Computed values

| formula | space group | case | functional | remark | result |
|---|---|---|---|---|---|
| Sn2AsTe(11-20) surface | No. 160 | 6.1-Å-thick slab | SCAN+rVV10 | - | density of states within about 0.2 eV of the Fermi energy 0.352 states/eV per atom |
| Hf5Zr2N2 | C2/m | (010) surface, 6.6 Å film | r2SCAN+SOC | - | electron work function 3.46 eV |
| FePd5(0 1 0) surface | No. 65 | 22.9-Å-thick slab | r²SCAN | - | density of states within about 0.2 eV of the Fermi energy 0.714 states/eV per atom; spin polarization near the Fermi level -50.84 %; highest spin moment of any atom 3.527 Bohr magnetons |
| CsKO8Br2 | No. 166 | - | GGA-PBEsol | doubtful | directionally averaged hole effective mass (harmonic mean) 5.804 mₑ |
| BeZnI4 | C2 | Se substituting for I, 1 in 24 | rVV10 | doubtful: it relaxed to a cell whose proportions differ from the given one's by over 8% | calculated maximum gap around the Fermi energy 2.028 eV; calculated electronic gap between occupied and empty levels 0.404 eV |
| Mo2SSe3 | No. 25 | Cr_Mo (site 3 of 4), 1 of 8 replaced | evGW0@r2SCAN | - | calculated maximum gap around the Fermi energy 1.051 eV; calculated electronic gap between occupied and empty levels 1.051 eV |
| disodium tellurite | No. 14 | P_O (site 3 of 3), 1 of 24 replaced | HSE | - | length of lattice vector a 5.020 Å; b-axis lattice constant 10.46 Å; c-axis lattice parameter 7.022 Å; mean shortest interatomic distance from the doping site 2.391 Å; change in average atomic volume 4.739 % |
| Ta3Ag2 | - | (110)-oriented slab, thickness ~7 Å, Au replacing the outermost Ag atoms | HSE | - | calculated E_gap 0.00 eV |
| Fe2Ir9Rh | No. 123 | neutral V_Rh, pure-element reservoirs, 48-atom supercell | MS0 | doubtful: it includes the strain energy of another functional's geometry | defect formation enthalpy ΔHf 2.28 eV |
| YbCr2Si2(1 0 0) surface | No. 139 | 5.6-Å-thick slab | PBEsol+SOC | doubtful | surface energy γ 1.94 J/m² |
| La2CrGa6(1 1 0) surface | No. 225 | 6.3-Å-thick slab | HSE | not the ground state; doubtful: it includes the strain energy of another functional's geometry | surface energy γ 1.07 J/m² |
| Ti4TaAl5 | No. 123 | - | GGA-PBEsol | - | density of states within about 0.2 eV of the Fermi energy 0.812 states/eV per atom; GH 74.84 GPa; Young's modulus (Voigt–Reuss–Hill average) 188.2 GPa; elastic stiffness coefficient c11 241.8 GPa; elastic stiffness coefficient c12 55.29 GPa; elastic stiffness coefficient c13 95.55 GPa |
| plutonium triiodide | No. 63 | - | LDA+U+SOC | doubtful: differences from other cells or methods may come from unequal k-meshes, smearings or other settings | highest spin moment of any atom 4.652 Bohr magnetons; highest atom-resolved orbital moment mL in absolute value 3.919 Bohr magnetons |
| Y3Pd2Sn3(10-10) surface | No. 189 | 6.5-Å-thick slab | GGA-PBEsol | - | electron work function 3.74 eV |
| Zr2HfMoC4 | No. 10 | - | r²SCAN | - | mean atomic volume 12.1 Å^3/atom |
| AgInBi(1 0 0) surface | No. 71 | 8.3-Å-thick slab | HSE | - | electron work function 4.11 eV |
| Nb6CP2 | No. 12 | - | SevenNet-l3i5 (machine-learned potential) | without LO-TO splitting | highest optical phonon frequency at Γ 698 cm-1 |
| Al8PAs5Sb2 | No. 6 | neutral V_Al (site 6 of 8), 64-atom simulation cell | HSE | - | calculated maximum gap around the Fermi energy 1.123 eV; calculated electronic gap between occupied and empty levels 0.000 eV |
| Ni3PdCu | No. 63 | - | r²SCAN | - | density of states within about 0.4 eV of the Fermi energy 1.074 states/eV per atom; spin polarization near the Fermi level -73.84 %; frequency of the highest optical mode at Γ in the computed cell 271.8 cm-1; highest spin moment of any atom 0.895 Bohr magnetons; mixing energy relative to Pd4Cu and Ni4Cu in the I4/mmm structure 49.95 meV per atom |
| iron indium selenide | No. 82 | Bi_Fe, 1 of 5 replaced | r²SCAN | - | substitution energy 1.10 eV |
| CsLaSTe(11-20) surface | No. 160 | 4.5-Å-thick slab | HISS | - | VBM depth below vacuum 5.37 eV |
| Zr3MoRu2Si3 | Cm | neutral Si-on-Ru antisite, 27-atom cell | r²SCAN | - | avg. 1NN radial relaxation around the defect (+ outward, − inward) 0.001 Å; largest displacement of a host atom 0.271 Å |
| NbAuAl | P-6m2 | Zn substituting for Al, 1 in 12 | r²SCAN | - | length of lattice vector a 4.383 Å; c-axis lattice parameter 3.035 Å; avg. dopant–NN distance (3 neighbors) 2.540 Å; change in average atomic volume -0.175 % |
| Ti3NSe | Cmcm | Te substituting for Se, 1 in 6 | PET-OMat-S (machine-learned potential) | - | substitution energy 1.39 eV |